- SiC [F-43m], S on C's site at the Si core of the Lomer edge dislocation, Burgers vector 1/2⟨110⟩, line along ⟨110⟩, glide plane (001), core structure: 5/7 ring, one defect per 12.3 Å of line: DFT-r2SCAN (remark: this method missed its lab check in Si; may be much too strong, as the cell's other dislocations add to the shear; the crystal between the cell's cores is strongly sheared) dislocation binding energy for a Fermi level 0.34 eV above the valence band maximum, positive if attractive 2.86 eV, dislocation binding energy for a Fermi level 1.66 eV above the valence band maximum, positive if attractive 3.09 eV